| crystal | space group | case | theory | remark | result |
|---|---|---|---|---|---|
| AuMg3Zn2 | Amm2 | - | HSE06 | - | atomic volume 18 Å^3/atom |
| YPdAs | F-43m | - | TM | - | atomic volume 21 Å^3/atom |
| trigonal Al<sub>2</sub>As<sub>2</sub>BP | P3m1 | under biaxial strain of +1% in the (0001) plane | HSE06 | - | calculated band gap E<sub>g</sub> 1.1 eV |
| WP2 | C2/m | - | HSE06 | - | DOS within ~0.2 eV of E<sub>F</sub> 0.167 states/eV per atom |
| rhombohedral PZO | R3m | - | r2SCAN | without LO-TO splitting | maximum zone-center phonon frequency (no LO-TO splitting) 559 1/cm |
| Ni3Sn | P63/mmc | -0.8% biaxial strain in the (10-10) plane | PBEsol | without LO-TO splitting | maximum zone-center phonon frequency (no LO-TO splitting) 284 1/cm |
| hexagonal AlRbSi | P6<sub>3</sub>/mmc | - | LDA | without LO-TO splitting | maximum zone-center phonon frequency (no LO-TO splitting) 444 1/cm |
| NaKSeS | P3m1 | - | MACE-MPA-0 (machine-learned potential) | - | wavenumber of the lowest-lying optical phonon at the Brillouin zone centre (negative if imaginary) 81.00 1/cm |